| formula | case | method | remark | ligand-uptake reaction energy [eV] |
|---|---|---|---|---|
| ZnF2(110) surface | reaction Zn* + F* + H(Me2amd)(g) → Zn(Me2amd)* + HF(g) (Me2amd = N,N'-dimethylacetamidinate) at a top Zn atom (originally bonded to 5 F), in-plane supercell area: 1.65 nm2 | rev-vdW-DF2//r²SCAN+rVV10 | not checked against measurements | -0.24 |
| fluorinated bixbyite Y2O3(111), with 3.1 F per nm² | reaction YCl2* + F* + HCl(g) → YCl3* + HF(g) at a top Y atom (originally bonded to 3 O and 3 F), 1.94 nm² cell | r²SCAN+rVV10 | not checked against measurements; a state may be metastable | 0.11 |
| clean monoclinic HfO2(-111) surface | reaction Hf(dmae)* + Hdmae(g) → Hf(dmae)2* + H* (on O) (dmae = 2-dimethylaminoethoxide) at a top Hf atom (originally bonded to 6 O), in-plane supercell area: 1.31 nm2 | rev-vdW-DF2//r²SCAN+rVV10 | not checked against measurements; a state may be metastable; crowded by its periodic images | -1.76 |
| LaF3(0001) | reaction La(acac)* + F* + Hacac(g) → La(acac)2* + HF(g) at a top La atom (originally bonded to 9 F), 1.33 nm² cell | rev-vdW-DF2//r²SCAN+rVV10 | not checked against measurements; a state may be metastable | 0.20 |
| β-ZrF4(100) with one added ZrF4 unit | reaction Zr(NMe2)* + F* + HNMe2(g) → Zr(NMe2)2* + HF(g) at the added Zr atom (originally bonded to 6 F), 1.54 nm² cell | ωB97M-V//r²SCAN+rVV10 | not checked against measurements; a state may be metastable | 1.04 |
| BaF2(111) surface | reaction Ba* + F* + SiI4(g) → BaI* + SiFI3(g) at a top Ba atom (originally bonded to 7 F), in-plane supercell area: 1.48 nm2 | RPBE//r²SCAN+rVV10 | not checked against measurements | -0.59 |
| clean monoclinic HfO2(-111) surface | reaction Hf(HCOO)2* + HCOOH(g) → Hf(HCOO)3* + H* (on O) at a top Hf atom (originally bonded to 6 O), in-plane supercell area: 1.31 nm2 | HSE06-D3(BJ)//r²SCAN+rVV10 | not checked against measurements; a state may be metastable | -1.76 |
| amorphous HfF4 | reaction Hf(NMe2)* + F* + Ga(NMe2)3(g) → Hf(NMe2)2* + GaF(NMe2)2(g) at a top Hf atom (originally bonded to 6 F), in-plane supercell area: 1.39 nm2 | RPBE//r²SCAN+rVV10 | not checked against measurements; one site of one small amorphous model | 0.83 |